Simulation summary

Task: estimate the DFT-LDA result for WCo2 (Fd-3m) (remark: doubtful).
Answer: formation energy per atom -0.09 eV per atom

Task: estimate the PET-OMAD-S (machine-learned potential) result for W3NbGeSi7 (I4mm).
Answer: formation energy per atom -0.42 eV per atom

Task: estimate the optB88-vdW result for PbTi2CN2 (P3m1).
Answer: formation energy per atom -0.85 eV per atom

Q: What does revTPSS give for Ca2Ge (Fm-3m)?
A: The formation energy per atom is -0.63 eV per atom.

Q: What does GGA-PBE give for spinel Ni2MgO4?
A: The formation energy per atom is -1.33 eV per atom.

Task: estimate the PET-OMat-S (machine-learned potential) result for ordered Ga0.6Al0.4N (I-4m2).
Answer: formation energy per atom -0.89 eV per atom

Q: What does PET-OMAD-S (machine-learned potential) give for B1 lead selenide?
A: The formation energy per atom is -0.53 eV per atom.
When PbSe (Fm-3m) is measured, the formation enthalpy is -24.6 kcal/mol (298 K).

Q: What does GGA-PBEsol give for In4Al2Sb3As3 (Pmm2)?
A: The formation energy per atom is -0.15 eV per atom.

Q: What does PET-MAD-S 1.6 (machine-learned potential) give for LaPt2GeSn (Pmm2)?
A: The formation energy per atom is -0.98 eV per atom.

Q: What does LAK give for PbAl2ZrSe6 (I-42m) (remark: doubtful: it includes the strain energy of another functional's geometry)?
A: The formation energy per atom is -0.62 eV per atom.

Task: estimate the SevenNet-l3i5 (machine-learned potential) result for HfNi3PtSi (P3m1).
Answer: formation energy per atom -0.52 eV per atom

Task: estimate the GGA-PBEsol result for lead telluride (PbTe) (Cmcm).
Answer: formation energy per atom -0.33 eV per atom
In the lab, PbTe (Fm-3m) shows a formation enthalpy of -70.7 kJ/mol (298 K).